Computed values

r²SCAN run on zinc-blende AlAs [F-43m], Al on As's site, net spin 2 μB at charge +2 and 3 μB at charge +1 (remark: one charge is never the lowest (negative U); one charge would lose its carrier to a band; such values missed their lab check) finished: effective phonon energy ħΩ in charge state +2, along the +2/+1 configuration coordinate = 14 meV, Franck–Condon energy E_FC in final charge state +1, from the ground-state geometry of initial charge state +2 = 0.49 eV, Huang–Rhys factor on the q = +1 potential energy surface, starting from the q = +2 structure = 16, effective phonon energy ħΩ in charge state +1, along the +2/+1 configuration coordinate = 30 meV, emission FWHM at 0 K for electron capture in charge state +2 = 0.30 eV
r²SCAN run on gallium mononitride, Li-on-Ga substitution adjacent to a Mg-on-Ga substitution (Li_{Ga}–Mg_{Ga}), net spin 2 μB at charge +1 and 1 μB at charge 0 (remark: the same atoms are lower as another defect; the spin is unsure; such values missed their lab check) finished: effective phonon energy ħΩ in charge state +1, along the +1/0 configuration coordinate = 36 meV, Franck–Condon energy E_FC in final charge state 0, from the ground-state geometry of initial charge state +1 = 0.90 eV, Huang–Rhys factor on the q = 0 potential energy surface, starting from the q = +1 structure = 20, effective phonon energy ħΩ in charge state 0, along the +1/0 configuration coordinate = 41 meV, emission FWHM at 0 K for electron capture in charge state +1 = 0.49 eV
HSE run on indium gallium zinc oxide [P2/m, No. 10], Mg-on-Zn substitution adjacent to a vacant In site (Mg_{Zn}–Vac_{In}), with its cations ordered, on the In site with 6 O neighbours at a mean 2.19 Å, net spin 1 μB at charge 0 and 2 μB at charge -1, in a metastable form at charge 0 (remark: the same atoms are lower as another defect; may be a broken-symmetry spin state; the pair isn't bound at some charges; depends on the cell's size; such values missed their lab check) finished: effective phonon energy ħΩ in charge state 0, along the 0/-1 configuration coordinate = 21 meV, Franck–Condon energy E_FC in final charge state -1, from the ground-state geometry of initial charge state 0 = 0.71 eV, Huang–Rhys factor on the q = -1 potential energy surface, starting from the q = 0 structure = 21, effective phonon energy ħΩ in charge state -1, along the 0/-1 configuration coordinate = 27 meV, emission FWHM at 0 K for electron capture in charge state 0 = 0.42 eV
HSE run on germanium, substitutional Al adjacent to substitutional Al (Al_{Ge}–Al_{Ge}), net spin 1 μB at charge -1 and 0 μB at charge -2 (remark: the pair isn't bound at some charges; such values missed their lab check) finished: effective phonon energy ħΩ in charge state -1, along the -1/-2 configuration coordinate = 17 meV, Franck–Condon energy E_FC in final charge state -2, from the ground-state geometry of initial charge state -1 = 0.16 eV, Huang–Rhys factor on the q = -2 potential energy surface, starting from the q = -1 structure = 8.0, effective phonon energy ħΩ in charge state -2, along the -1/-2 configuration coordinate = 20 meV, emission FWHM at 0 K for electron capture in charge state -1 = 0.13 eV
HISS run on elemental silicon, substitutional C adjacent to substitutional In (C_{Si}–In_{Si}), net spin 1 μB at charge 0 and 0 μB at charge -1 (remark: such values missed their lab check) finished: effective phonon energy ħΩ in charge state 0, along the 0/-1 configuration coordinate = 24 meV, Franck–Condon energy E_FC in final charge state -1, from the ground-state geometry of initial charge state 0 = 0.19 eV, Huang–Rhys factor on the q = -1 potential energy surface, starting from the q = 0 structure = 6.2, effective phonon energy ħΩ in charge state -1, along the 0/-1 configuration coordinate = 30 meV, emission FWHM at 0 K for electron capture in charge state 0 = 0.18 eV
r²SCAN run on hexagonal La2O3 [P-3m1], C on La's site, net spin 1 μB at charge +2 and 0 μB at charge +1 (remark: the same atoms are lower as another defect; such values missed their lab check) finished: effective phonon energy ħΩ in charge state +2, along the +2/+1 configuration coordinate = 18 meV, Franck–Condon energy E_FC in final charge state +1, from the ground-state geometry of initial charge state +2 = 1.23 eV, Huang–Rhys factor on the q = +1 potential energy surface, starting from the q = +2 structure = 43, effective phonon energy ħΩ in charge state +1, along the +2/+1 configuration coordinate = 24 meV, emission FWHM at 0 K for electron capture in charge state +2 = 0.54 eV
HISS run on antiferrodistortive strontium titanium trioxide, vacant Ti site (Vac_{Ti}), net spin 1 μB at charge -1 and 0 μB at charge -2, in a metastable form at charge -1 (remark: one charge is never the lowest (negative U); depends on the cell's size; may include a distortion of the host itself; such values missed their lab check) finished: effective phonon energy ħΩ in charge state -1, along the -1/-2 configuration coordinate = 33 meV, Franck–Condon energy E_FC in final charge state -2, from the ground-state geometry of initial charge state -1 = 1.86 eV, Huang–Rhys factor on the q = -2 potential energy surface, starting from the q = -1 structure = 44, effective phonon energy ħΩ in charge state -2, along the -1/-2 configuration coordinate = 38 meV, emission FWHM at 0 K for electron capture in charge state -1 = 0.64 eV
HSE run on β-trisilicon tetranitride, Al-on-Si substitution adjacent to a vacant N site (Al_{Si}–Vac_{N}), on the N site with 3 Si neighbours at a mean 1.73 Å, net spin 1 μB at charge +1 and 0 μB at charge 0 (remark: one charge is never the lowest (negative U); such values missed their lab check) finished: effective phonon energy ħΩ in charge state +1, along the +1/0 configuration coordinate = 32 meV, Franck–Condon energy E_FC in final charge state 0, from the ground-state geometry of initial charge state +1 = 1.66 eV, Huang–Rhys factor on the q = 0 potential energy surface, starting from the q = +1 structure = 36, effective phonon energy ħΩ in charge state 0, along the +1/0 configuration coordinate = 42 meV, emission FWHM at 0 K for electron capture in charge state +1 = 0.66 eV